Compound	Symmetry	System	Functional	Result
Pt3Se4Te2	Cm	at 4.5 GPa	r2SCAN+rVV10	density of states within about 0.2 eV of the Fermi level 0.304 states/eV per atom
Au3Mg4	I4/mmm	-	PBEsol+SOC	density of states within about 0.2 eV of the Fermi level 0.328 states/eV per atom
Co2NiCu3Sn2	Pm	ε_[001] = +0.5%, uniaxial	SOGGA11	density of states within about 0.2 eV of the Fermi level 0.795 states/eV per atom; spin polarisation near the Fermi level -33.37 %; largest spin moment on one atom 0.849 μB
NbCo4Mo5	P4/mmm	on the lattice of NbW4Mo5	GAM	density of states within about 0.2 eV of the Fermi level 1.017 states/eV per atom; spin polarisation near the Fermi level 5.88 %; largest spin moment on one atom 1.960 μB